Computed values

SmNi3Ga2 (space group P-62m) | DFT-PBE | lattice parameter a 8.847 Å | unit-cell edge length c 4.100 Å
monoclinic Co2WMoO8 (space group P2), -3.6% uniaxial strain along [100], other dimensions held | PET-OMat-S (machine-learned potential) | E(ε) − E(0) 9.535 meV atom⁻¹ | uniaxial normal stress (compression negative) -7.687 GPa
orthorhombic YScGaN3 (space group Imm2), at 5 GPa | DFT (LDA) | electron effective mass m* 0.33 m0
tetragonal Fe2PtNi5 (space group P4/mmm) | DFT-PBEsol | cell volume per atom 11 A^3/atom
hcp elemental silver | DFT-PBE (remark: doubtful) | mean Fermi speed 13.52 10⁵ m/s
tetragonal lead titanium oxide (space group P4mm), +2.4% biaxial strain in the (100) plane, other dimensions held | revPBE | computed Eg 2.1 eV
tetragonal TaAl (space group P4/mmm) | DFT-PBEsol | cell volume per atom 16 A^3/atom
tetragonal Zr2PtNi (space group P4/mmm) | PET-OMat-S (machine-learned potential) | cell volume per atom 18 A^3/atom